| compound | space group | system | method | remark | result |
|---|---|---|---|---|---|
| ordered HgSn$_{0.5}$Ge$_{0.5}$As$_2$ | I-4 | - | MACE-MPA-0 (machine-learned potential) | - | average volume per atom 28.1 Å³/atom |
| Zr$_4$CN$_2$ | I-4m2 | - | PBEsol | - | formation enthalpy -1.42 eV atom⁻¹ |
| MgHfZr | P2$_1$/m | 2:2 superlattice | r2SCAN | - | mean density of states in a window of roughly ±0.4 eV centred on E$_F$ 0.633 states/eV per atom |
| Po$_3$Bi$_2$ | - | ultrathin sheet, double layer, interlayer rotation 180°, Po over a subsurface Po site | r2SCAN+rVV10 | - | ionization potential (IP) 4.81 eV |
| HgInGaS$_4$ | I-4 | 1:1 superlattice | PET-OMat-S (machine-learned potential) | - | G$_{VRH}$ 17.01 GPa; Young's modulus (Voigt–Reuss–Hill average) 43.34 GPa; second-order elastic constant C$_{11}$ 44.91 GPa; second-order elastic constant C$_{12}$ 21.41 GPa; second-order elastic constant C$_{13}$ 27.20 GPa; second-order elastic constant C$_{33}$ 46.71 GPa |
| InAl$_2$PSb$_2$ | Imm2 | - | mTASK | - | CBM effective mass 0.22 m_e |
| LiCuAl$_2$Se$_2$S$_2$ | P-4 | 2:2 superlattice | r2SCAN | - | CBM effective mass 0.52 m_e |
| Mg4ZnSiAl4 | Pmma | 2 + 2 superlattice | PET-OMAD-S (machine-learned potential) | - | formation enthalpy 0.03 eV atom⁻¹ |
| MnCrB2 | I-4m2 | 1 + 1 superlattice | r2SCAN | - | mean density of states in a window of roughly ±0.4 eV centred on E$_F$ 0.475 states/eV per atom; spin polarisation near the Fermi level -8.38 %; largest on-site spin moment 2.183 μ_B |
| V$_6$PdPt | P-4m2 | 2:2 superlattice | r2SCAN | - | formation enthalpy -0.31 eV atom⁻¹ |
| HgGeSb$_2$ | I-42d | - | OFR2 | doubtful: it includes the strain energy of another functional's geometry | formation enthalpy 0.09 eV atom⁻¹ |
| Pd$_4$NiCu$_3$ | P4/mmm | - | PBEsol | - | total magnetic moment per atom 0.18 μB/atom |
| Mg$_2$TiVIr$_2$Zn$_2$ | P-4m2 | 1:1 superlattice | r2SCAN | - | average volume per atom 14.7 Å³/atom |
| NaCaSb | F-43m | - | HSE06 | - | average volume per atom 33.4 Å³/atom |
| SrHgBi | P63mc | - | PBEsol | - | theoretical density 8.983 g/cm3; average nearest-neighbor distance ⟨d$_{NN}$⟩ 3.178 Å; lattice constant a 5.227 Å; cell length c 7.768 Å; average distance from Hg to its 3 nearest neighbors 3.042 Å |
| Zr$_8$MnNi | C2/m | 1:1 superlattice | r2SCAN | - | average volume per atom 20.4 Å³/atom |
| Zr$_2$CdC | Cmcm | - | r2SCAN | - | average volume per atom 17.8 Å³/atom |
| PdSeS | P2$_1$2$_1$2$_1$ | - | PBEsol | - | average volume per atom 19.8 Å³/atom |
| TiNbC | P-3m1 | 2:2 superlattice | r2SCAN | - | theoretical density 6.188 g/cm3; average nearest-neighbor distance ⟨d$_{NN}$⟩ 2.150 Å; lattice constant a 3.094 Å; cell length c 9.891 Å; average distance from Ti to its 3 nearest neighbors 2.133 Å; average distance from Nb to its 3 nearest neighbors 2.186 Å |
| NbWC$_2$ | Pmm2 | 1:1 superlattice | HSE06 | - | calculated E$_g$ 0.00 eV |
| HfZrTiN | Cm | 1 + 1 superlattice | PBEsol | - | average volume per atom 16.0 Å³/atom |
| MgTaPt$_2$ | P4/mmm | - | MACE-MPA-0 (machine-learned potential) | - | bulk modulus 152 GPa |
| hexagonal Ti$_3$Sn | - | - | PBEsol | - | average volume per atom 17.3 Å³/atom |
| NbPt$_3$ | I4/mmm | - | PET-MAD-S 1.6 (machine-learned potential) | - | G$_{VRH}$ 108.7 GPa; Young's modulus (Voigt–Reuss–Hill average) 278.1 GPa; second-order elastic constant C$_{11}$ 312.4 GPa; second-order elastic constant C$_{12}$ 163.6 GPa; second-order elastic constant C$_{13}$ 146.2 GPa; second-order elastic constant C$_{33}$ 351.9 GPa |